Simulation summary

Li3Sc3Ni2Sn3 in P3m1 | r²SCAN | atomic volume: 17 A^3/atom
double perovskite Y2CoRuO6 | r²SCAN | atomic volume: 11 A^3/atom
C3S2Cl4 in P-1 | r2SCAN+D4 | atomic volume: 22 A^3/atom
K2Ti2O5 in C2/m | r2SCAN+rVV10 | atomic volume: 15 A^3/atom
MnPdO2 in C2/m | r²SCAN | atomic volume: 11 A^3/atom
spinel MnRh2O4 | r2SCAN+U | atomic volume: 12 A^3/atom
Cr2RuO6 in Cmmm | GGA-PBE | atomic volume: 10 A^3/atom
PtTeSe in P3m1 | optB86b-vdW | atomic volume: 23 A^3/atom